Computed values

In2AlN2As in P3m1 (-2% biaxial strain in the (0001) plane) was studied in GAM (remark: doubtful), where its ΔE vs. the undeformed cell equals 7.667 meV atom⁻¹.
PdPtGe in P63mc, no. 186 ((0001) plane strained biaxially by +2.4%) was studied in MACE-MPA-0 (machine-learned potential), where its ΔE vs. the undeformed cell equals 9.768 meV atom⁻¹ and its mean in-plane normal stress in the tension-positive convention equals 4.029 GPa.
Ge6SnSe8 in R-3, no. 148 (+1.2% shear deformation between [1-100] and [0001]) was studied in rev-vdW-DF2, where its ΔE vs. the undeformed cell equals 0.071 meV atom⁻¹ and its shear stress component equals 0.071 GPa.
Sn2Si5C in I-4 (+3.6% biaxial strain in the (001) plane) was studied in MACE-MPA-0 (machine-learned potential), where its ΔE vs. the undeformed cell equals 9.836 meV atom⁻¹ and its mean in-plane normal stress in the tension-positive convention equals 2.186 GPa.
Within MACE-MPA-0 (machine-learned potential), CrNi6Sb in P4/mmm, no. 123 (-1.6% uniaxial deformation along [110]) is found to have a ΔE vs. the undeformed cell of 2.192 meV atom⁻¹ and a uniaxial stress (+ tensile, − compressive) of -3.731 GPa.
Within TM, Si2N2O in Cmc21 (+2.4% shear strain between [100] and [001]) is found to have a ΔE vs. the undeformed cell of 1.237 meV atom⁻¹ and a shear stress component of 1.387 GPa.
ordered Ga0.25In0.25Al0.5N in C2/m, no. 12 (+1.5% uniaxial deformation along [001]) was studied in r²SCAN, where its ΔE vs. the undeformed cell equals 2.066 meV atom⁻¹ and its uniaxial stress (+ tensile, − compressive) equals 4.473 GPa.
ordered Ga0.4Al0.6P in R3m, no. 160 (+3.6% uniaxial deformation along [11-20]) was studied in GFN1-xTB (tight binding), where its ΔE vs. the undeformed cell equals 8.314 meV atom⁻¹ and its uniaxial stress (+ tensile, − compressive) equals 3.317 GPa.
Within ADP (force field), hcp copper ((0001) plane strained biaxially by +4.5%) is found to have a ΔE vs. the undeformed cell of 33.82 meV atom⁻¹ and a mean in-plane normal stress in the tension-positive convention of 9.313 GPa.
Within vdW-DF2, copper zinc tin sulphide in I-4, no. 82 (-3.6% uniaxial deformation along [110]) is found to have a ΔE vs. the undeformed cell of 6.502 meV atom⁻¹ and a uniaxial stress (+ tensile, − compressive) of -2.549 GPa.
Within MACE-MPA-0 (machine-learned potential), ordered Sr0.25Ca1.75Ni in P1, no. 1 (+4.5% biaxial strain in (100), no Poisson relaxation) is found to have a ΔE vs. the undeformed cell of 18.48 meV atom⁻¹ and a mean in-plane normal stress in the tension-positive convention of 1.936 GPa.
Within SevenNet-l3i5 (machine-learned potential), Mn5FePt2Ni8 in P-1, no. 2 ((001) plane strained biaxially by -2%) is found to have a ΔE vs. the undeformed cell of 6.700 meV atom⁻¹ and a mean in-plane normal stress in the tension-positive convention of -4.507 GPa.
Within r²SCAN, γ-TaNO (+1.5% shear deformation between [100] and [010]) is found to have a ΔE vs. the undeformed cell of 0.595 meV atom⁻¹ and a shear stress component of 0.943 GPa.
Within PET-MAD-S 1.6 (machine-learned potential), Mo3Te4 in R-3 (-1.6% biaxial strain in the (11-20) plane) is found to have a ΔE vs. the undeformed cell of 2.264 meV atom⁻¹ and a mean in-plane normal stress in the tension-positive convention of -0.909 GPa.
ordered Ba0.5Sr0.5Co2P4 in P4/mmm, no. 123 (+3% biaxial strain in (001), no Poisson relaxation) was studied in SevenNet-l3i5 (machine-learned potential), where its ΔE vs. the undeformed cell equals 22.01 meV atom⁻¹ and its mean in-plane normal stress in the tension-positive convention equals 6.257 GPa.
CuGa4MnSe8 in R3m, no. 160 (+4.5% biaxial strain in (0001), no Poisson relaxation) was studied in SevenNet-0 (machine-learned potential), where its ΔE vs. the undeformed cell equals 37.44 meV atom⁻¹ and its mean in-plane normal stress in the tension-positive convention equals 5.544 GPa.
IrRh5Al8 in P2/m (+0.75% biaxial strain in the (001) plane) was studied in PET-OMat-S (machine-learned potential), where its ΔE vs. the undeformed cell equals 1.348 meV atom⁻¹ and its mean in-plane normal stress in the tension-positive convention equals 1.865 GPa.
Within r²SCAN, Rb2CaSe2O8 in R-3m, no. 166 ((0001) plane strained biaxially by -0.75%) is found to have a ΔE vs. the undeformed cell of 0.740 meV atom⁻¹ and a mean in-plane normal stress in the tension-positive convention of -0.747 GPa.
Within rev-vdW-DF2, Mo3S2Se4 in Cm, no. 8 ((001) plane strained biaxially by +0.75%) is found to have a ΔE vs. the undeformed cell of 0.671 meV atom⁻¹ and a mean in-plane normal stress in the tension-positive convention of 0.892 GPa.
Within r2SCAN+D3(BJ), TeI4 in I41/amd (+0.75% uniaxial strain along [001]) is found to have a ΔE vs. the undeformed cell of 0.101 meV atom⁻¹ and a uniaxial stress (+ tensile, − compressive) of 0.125 GPa.
Mg4Rh2PtAu in R-3m, no. 166 ((0001) plane strained biaxially by -1%) was studied in PET-OMAD-S (machine-learned potential), where its ΔE vs. the undeformed cell equals 2.470 meV atom⁻¹ and its mean in-plane normal stress in the tension-positive convention equals -2.650 GPa.
Within PET-OMat-S (machine-learned potential), Zr3Pd5 in P4/mmm (+2.25% uniaxial strain along [110], other dimensions held) is found to have a ΔE vs. the undeformed cell of 6.481 meV atom⁻¹ and a uniaxial stress (+ tensile, − compressive) of 5.041 GPa.
Within r²SCAN, K2Li2SrP2 in R-3m, no. 166 (-3% biaxial strain in (0001), no Poisson relaxation) (remark: doubtful: a control may not isolate what it is meant to, or may not be quite as described) is found to have a ΔE vs. the undeformed cell of 10.34 meV atom⁻¹ and a mean in-plane normal stress in the tension-positive convention of -1.782 GPa.
Within PET-OMAD-S (machine-learned potential), V5Pd in C2/m (-0.75% biaxial strain in the (001) plane) is found to have a ΔE vs. the undeformed cell of 1.033 meV atom⁻¹ and a mean in-plane normal stress in the tension-positive convention of -1.747 GPa.
Sn2Ge5Te7 in R-3m, no. 166 (+2% uniaxial deformation along [0001]) was studied in GGA-PBEsol, where its ΔE vs. the undeformed cell equals 1.877 meV atom⁻¹ and its uniaxial stress (+ tensile, − compressive) equals 1.098 GPa.
Within GGA-PBEsol, Ba2LaTaO6 in P21/c, no. 14 ((010) plane strained biaxially by +1.2%) is found to have a ΔE vs. the undeformed cell of 2.890 meV atom⁻¹ and a mean in-plane normal stress in the tension-positive convention of 2.560 GPa.
2H-gallium monophosphide (+1.12% shear deformation between [1-100] and [11-20]) was studied in SevenNet-0 (machine-learned potential), where its ΔE vs. the undeformed cell equals 0.234 meV atom⁻¹ and its shear stress component equals 0.324 GPa.
Within SevenNet-0 (machine-learned potential), hafnium(IV) oxide in Pbcn, no. 60 (-1.5% uniaxial deformation along [001]) is found to have a ΔE vs. the undeformed cell of 1.823 meV atom⁻¹ and a uniaxial stress (+ tensile, − compressive) of -3.137 GPa.
Within PET-OMAD-S (machine-learned potential), CaIrAl4Si2 in P4/mmm (+3.6% shear strain between [100] and [001]) is found to have a ΔE vs. the undeformed cell of 3.963 meV atom⁻¹ and a shear stress component of 2.064 GPa.
MoIrCo5Al in Amm2, no. 38 ((100) plane strained biaxially by -1%) was studied in MACE-MPA-0 (machine-learned potential), where its ΔE vs. the undeformed cell equals 3.138 meV atom⁻¹ and its mean in-plane normal stress in the tension-positive convention equals -4.265 GPa.
chalcopyrite cadmium tin diphosphide in I-42d, no. 122 (+2% biaxial strain in (100), no Poisson relaxation) was studied in GGA-PBEsol, where its ΔE vs. the undeformed cell equals 8.054 meV atom⁻¹ and its mean in-plane normal stress in the tension-positive convention equals 2.606 GPa.
thortveitite-type indium pyrosilicate (uniaxial ε_[001] = +1.6%, ε⊥ = 0) was studied in PET-OMAD-S (machine-learned potential), where its ΔE vs. the undeformed cell equals 2.120 meV atom⁻¹ and its uniaxial stress (+ tensile, − compressive) equals 3.484 GPa.